Computed values

Cu Σ5(310) grain boundary with S at both interstitial site 1 and the loose substitutional site
functional: PET-MAD (a learned potential)
E_seg per defect: -0.954 eV
volume expansion per unit boundary area: 1.94 Å